DFT results

[DFT (PBEsol)] Pd3W2MoHf6 in Cmmm, no. 65 (remark: doubtful: it relaxed to a cell whose proportions differ from the given one's by over 8%): V/N = 17.7 A^3/atom
[r²SCAN+D3(BJ)] LaBrI2 in Cmcm, no. 63, (010) in-plane biaxial strain of -1.5%: V/N = 36.6 A^3/atom